Calculated properties

r²SCAN ΔSCF on r²SCAN+rVV10 geometries gives a surface Cu atom (bonded to 9 Cu, and to Cl and Mo of the adsorbate; 0.2 Å above the adsorbate-free surface's top heavy atom; one of 2 alike) beside the adsorbed product of the step MoCl4* → MoCl3* + Cl* (earlier: MoCl5 dissociates at its bond to Cl) on adsorbate-free Cu (111) facet (θ = 1.14 nm⁻²) (remark: its lab check passed, but had no case like this; the product may have lower forms) a Cu 2p3/2 core-level binding energy (CLBE, Fermi-level reference, aligned to one measured peak) of 932.58 eV, a XPS chemical shift of Cu 2p3/2 from the substrate component of -0.22 eV, an initial-state contribution to the substrate-referenced copper 2p3/2 binding-energy shift of -0.29 eV and a final-state contribution to the Cu 2p3/2 core-level shift relative to the substrate peak of 0.07 eV.